r2SCAN+rVV10 predicts that WF6-adsorbed hydroxylated bixbyite Y2O3 (111) surface, 3.1 bridging OH groups/nm² (coverage 0.52 per nm², intact) (remark: a bond of the surface opens) has a d_min(F_ads-Y_surf) of 2.37 Å, a d_min(W_ads-O_surf) of 1.74 Å and a maximum adsorption-induced W–F bond length change of 0.255 Å.
r2SCAN+rVV10//rev-vdW-DF2 predicts that Al(CH3)2F adsorbed on the Mo (321) facet (remark: the same calculation in rev-vdW-DF2 missed its lab check) has a binding energy to the surface (negative if bound) of -2.83 eV and a reaction energy to form it from solid aluminum and gaseous CH4, HF and H2 of -2.83 eV.
rev-vdW-DF2 predicts that adsorbed NF3 on the distorted bare c-TaN(100) surface (coverage 0.65 per nm², reacted: split into N (on Ta) and 3 × F (on Ta), 3 F-N bonds opened) (remark: the same calculation in r2SCAN+rVV10 missed its lab check; the thin slab distorts; the surface is metastable, as it has a lower form) has a reactive adsorption energy E_ads vs. gas-phase adsorbate (more negative = stronger binding) of -13.06 eV.
ωB97M-V/SMD//B3LYP-D4 predicts that the first transition state in the aqueous oxidation of the Al-Sb bond of Al(OH)2(H2O)-SbH2 (a cluster model of AlSb) by H2O2 (3 further explicit waters, etchant at 1 mol/L, multistep oxidation; at this point: Al-O forms) has an Al-Sb Wiberg bond order (bond to the leaving group) of 0.88, an IAO charge on the central Al atom of 1.23 e, a leaving-antimony IAO charge of -0.07 e and a Wiberg bond order (WBO) of the forming aluminum–oxygen bond of 0.09.